Simulation summary

HfNi4As2 [No. 136] by DFT (r2SCAN) => absorptive part of the interband relative permittivity at 3 eV 12, absorptive part of the interband relative permittivity at 5 eV 9.2
Ti3C [Immm] by DFT (r2SCAN) => absorptive part of the interband relative permittivity at 0.5 eV 27, absorptive part of the interband relative permittivity at 0.75 eV 23, absorptive part of the interband relative permittivity at 1 eV 28, absorptive part of the interband relative permittivity at 1.25 eV 25, absorptive part of the interband relative permittivity at 1.5 eV 22, absorptive part of the interband relative permittivity at 2 eV 17
TiNiRhGa [I-4m2] by DFT (r2SCAN) => absorptive part of the interband relative permittivity at 0.5 eV 50, absorptive part of the interband relative permittivity at 0.75 eV 31, absorptive part of the interband relative permittivity at 1 eV 28, absorptive part of the interband relative permittivity at 1.25 eV 26, absorptive part of the interband relative permittivity at 1.5 eV 26, absorptive part of the interband relative permittivity at 2 eV 23
Sr3Rh4Sn4 [No. 217] by DFT (r2SCAN) => absorptive part of the interband relative permittivity at 3 eV 8.5, absorptive part of the interband relative permittivity at 5 eV 6.4
SrSn2 [No. 186] by DFT (r2SCAN) => absorptive part of the interband relative permittivity at 3 eV 22, absorptive part of the interband relative permittivity at 5 eV 3.8
Y6Mg5Ga [No. 65] by DFT (r2SCAN) => absorptive part of the interband relative permittivity at 0.5 eV 35, absorptive part of the interband relative permittivity at 0.75 eV 22, absorptive part of the interband relative permittivity at 1 eV 19, absorptive part of the interband relative permittivity at 1.25 eV 21, absorptive part of the interband relative permittivity at 1.5 eV 23, absorptive part of the interband relative permittivity at 2 eV 18
SrIr6SiSb3 [No. 187] by DFT (r2SCAN) => absorptive part of the interband relative permittivity at 3 eV 18, absorptive part of the interband relative permittivity at 5 eV 10
VRuAu [No. 129] by DFT (r2SCAN) => absorptive part of the interband relative permittivity at 0.5 eV 83, absorptive part of the interband relative permittivity at 0.75 eV 82, absorptive part of the interband relative permittivity at 1 eV 61, absorptive part of the interband relative permittivity at 1.25 eV 45, absorptive part of the interband relative permittivity at 1.5 eV 35, absorptive part of the interband relative permittivity at 2 eV 39
Ta4ZnSiC2 [P-6m2] by DFT (r2SCAN) => absorptive part of the interband relative permittivity at 3 eV 13, absorptive part of the interband relative permittivity at 5 eV 9.6
LiErSn [No. 186] by DFT (r2SCAN) => absorptive part of the interband relative permittivity at 0.5 eV 15, absorptive part of the interband relative permittivity at 0.75 eV 9.2, absorptive part of the interband relative permittivity at 1 eV 14, absorptive part of the interband relative permittivity at 1.25 eV 15, absorptive part of the interband relative permittivity at 1.5 eV 19, absorptive part of the interband relative permittivity at 2 eV 24
Sc4Mg3Cu [No. 123] by DFT (r2SCAN) => absorptive part of the interband relative permittivity at 0.5 eV 58, absorptive part of the interband relative permittivity at 0.75 eV 44, absorptive part of the interband relative permittivity at 1 eV 38, absorptive part of the interband relative permittivity at 1.25 eV 23, absorptive part of the interband relative permittivity at 1.5 eV 17, absorptive part of the interband relative permittivity at 2 eV 12
MnIr2Ga4 [No. 166] by DFT (r2SCAN) => absorptive part of the interband relative permittivity at 3 eV 11, absorptive part of the interband relative permittivity at 5 eV 8.3
MgNiIn3 [No. 11] by DFT (r2SCAN) => absorptive part of the interband relative permittivity at 0.5 eV 62, absorptive part of the interband relative permittivity at 0.75 eV 58, absorptive part of the interband relative permittivity at 1 eV 65, absorptive part of the interband relative permittivity at 1.25 eV 47, absorptive part of the interband relative permittivity at 1.5 eV 40, absorptive part of the interband relative permittivity at 2 eV 25
LiAgBr3 [No. 9] by r2SCAN+rVV10 => absorptive part of the interband relative permittivity at 3 eV 0.66, absorptive part of the interband relative permittivity at 5 eV 0.91
TaRuS4 [No. 38] by r2SCAN+rVV10 => absorptive part of the interband relative permittivity at 3 eV 7.3, absorptive part of the interband relative permittivity at 5 eV 9.2
Ta2V3Pt [No. 194] by DFT (r2SCAN) => absorptive part of the interband relative permittivity at 3 eV 16, absorptive part of the interband relative permittivity at 5 eV 15